transition-state theory on r2SCAN+rVV10 run on α-cristobalite SiO2(101) slab with 4.9 single Si–OH groups per square nanometer of surface, reaction Al-O-H* + Sn(NMe2)4 → Al-O-Sn(NMe2)3* + HNMe2 (next cycle's ligand exchange; following O-H* + AlMe3 → O-AlMe2* + CH4 and then O-AlMe2* + H2O → O-AlMe(OH)* + CH4 and then O-AlMe(OH)* + H2O → O-Al(OH)2* + CH4; the grafted Al is bonded to one O and one OH of the surface), calculated in a cell of 1.63 square nanometers (remark: this method missed its lab check on barriers; a barrierless path may exist; a lower path may exist; the products lie above the transition state; the starting surface has a lower form) finished: log10 of the rate constant of crossing the barrier in s⁻¹ (from the adsorbed state, 100 °C) = 11.4, log10 of the rate constant of crossing the barrier in s⁻¹ (from the adsorbed state, 200 °C) = 11.7, log10 of the rate constant of crossing the barrier in s⁻¹ (from the adsorbed state, 300 °C) = 11.9, log10 of the rate constant of crossing the barrier in s⁻¹ (from the adsorbed state, 400 °C) = 12.0
transition-state theory on RPBE//r2SCAN+rVV10 run on NH2/NH-terminated β-Si3N4(0001) (6.0 NH2/nm², 6.0 NH/nm²), etch step (*N)2(*NH)Sn(NH2) + HCl(g) → (*N)2(*NH)SnCl + NH3(g) (HCl replacing NH2; Sn in place of the reacting Si atom), computational cell spanning 1.50 nm² in the surface plane (remark: r2SCAN+rVV10 missed its lab check on barriers; a higher saddle may lie on the way; the saddle covers only a later part of the step) finished: log10 of the rate constant of crossing the barrier in s⁻¹ (from the start of the path, 25 °C) = 11.4